We ran HSE06 on a N vacancy adjacent to a Zn-for-Al substitution in w-AlN (charge +1, spin 1/2, about Cs symmetry, nucleus: Al with 4 N at 1.87 to 1.92 Å, 2.99 Å from the atom with the most spin, mean of 2 alike) (remark: the sign means little, as η is near 1) and found that its e²qQ/h of ²⁷Al is -3.17 MHz and its η_Q is 0.91.
We ran r²SCAN on HSE06 geometries on a vacancy of Al next to interstitial H in θ-Al2O3 (space group C2/m) (charge +1, spin 3/2, on the Al site with 4 O at a mean 1.77 Å, about Cs symmetry, nucleus: Al with 6 O at 1.84 to 1.96 Å, part of the defect, 3.49 Å from the atom with the most spin) and found that its e²qQ/h of ²⁷Al is -6.57 MHz and its net unpaired spin inside the atomic Voronoi polyhedron is -0.017 electrons.